Calculated properties

| Crystal | Symmetry | System | Method | Remark | Result |
|---|---|---|---|---|---|
| zinc-blende CSi | - | Pt atom occupying a Si lattice site, net magnetization 1 μB (q = +1), 2 μB (q = 0) | hybrid DFT (HSE06) | the spin is unsure; such energies were too low in their lab check | vertical PL energy, conduction band electron captured by the defect at q = +1 0.71 eV; vertical excitation energy from the defect level to the CBM, initial charge state 0 1.31 eV; vertical emission energy for recombination of a valence band hole with the defect in charge state 0 0.92 eV; Franck-Condon photoionization energy for hole release from charge +1 1.51 eV |
| N on O's site near the interface of amorphous HfO2 on amorphous InGa3Zn2O8 | - | 1.5 Å into the amorphous InGa3Zn2O8 from interface 1, at a site bonded to 2 Ga + 1 Hf | HISS | one site in one model; includes a wider rearrangement of the stack; not converged with the cell's size; the same calculation in HSE06 missed its lab check | effective electron correlation energy, U_eff, of the defect in charge state 0 -1.13 eV |
| amorphous phase of In-Ga-Zn-O with 4:1:1 cation stoichiometry | - | O atom (of a hydroxyl; neighbours In at 2.20 Å (which has 6 O), In at 2.21 Å (6 O), In at 2.38 Å (5 O); H at 0.967 Å; 0.97 Å from the defect) at interstitial H (charge +1; as a hydroxyl; nearest metals In at 2.6 Å, In at 2.7 Å, In at 2.7 Å, In at 3.0 Å and In at 3.1 Å), broadening width 1 eV, energies corrected to reproduce the experimental peak in ZnO | r2SCAN with a full core hole | not checked against measurements; a learned potential made the glass | absolute height of the 1st of 2 peaks in the oxygen K-edge absorption spectrum 1.37 Mb; cross section at the 2nd of 2 maxima in the O K-edge NEXAFS 0.86 Mb |
| rutile TiO2 with 2 Mg for Ti and 4 Sb for Ti in 12 formula units | - | lowest arrangement found, stress-free, space group Pmmn, the ideal rutile cell's axes a ≤ b | DFT (PBEsol) | the same calculation in PBEsol on the r2SCAN+rVV10 structure missed its lab check | ion-clamped dielectric constant in the a direction 5.27; bb component of the electronic dielectric tensor 5.27; c-axis electronic dielectric constant 5.75 |
| unmodified NiAl (110) surface | - | ordered monolayer of the phosphonic acid C6H7O3P (R-PO(OH)2 → RPO3H* + ½ H2, R = phenyl), 4.33 molecules/nm², 2 per cell | r2SCAN+rVV10 on rev-vdW-DF2 geometries | not checked against measurements | reaction energy per molecule relative to the uncoated surface and gas-phase molecules (negative = favorable) -2.63 eV; work function Φ of the uncoated substrate 4.86 eV |
| SiH3 adsorbed on I-precovered (6.5 nm⁻²) Si-terminated TaSi2(10-12) | - | surface cell area 1.53 nm² | rev-vdW-DF2 | the surface itself rearranges; the layer rearranges into a higher form than its reference, and a lower one may exist; an adsorbed state may be short-lived; the search may have missed a lower arrangement of the layer | Bader charge on the adsorbate (net) -0.45 e; Δφ on adsorption -0.03 eV; ω_max of the adsorbate (harmonic) 2126 cm-1 |
| cubic Ni | Fm-3m, cubic | freestanding nanowire (growth direction [111], diameter 0.56 nm), 14 atoms/cell | r2SCAN on rescaled PBEsol geometries | a lower magnetic state may have been missed | density of states at the Fermi level 0.782 states/(eV atom) |
| β-Si3N4(0001) carrying 6.0 nm⁻² NH2 and 6.0 nm⁻² NH, NH2-to-Cl exchanged at 6.0 nm⁻² | - | one impact of a neutral 25 eV Ar atom, θi = 0°, b = 0.08 Å from H at +0.7 Å and 0.49 Å from N at −0.1 Å relative to the top, T_slab = 0 K, at max force on the projectile | r2SCAN+rVV10 on r2SCAN geometries | not checked against measurements; one trajectory, not a mean | system potential energy measured from that of the unperturbed target and the free projectile 11.58 eV |